HSE06+D3(BJ) gives 6R-TaSe2 [R3m] (+1% biaxial strain in the (0001) plane, other dimensions held) a N(E) within ~0.2 eV of EF of 0.495 states/eV per atom.
vdW-DF2 gives Ta2VFe3 [R-3m, #166] an average volume per atom of 14 Å3/atom.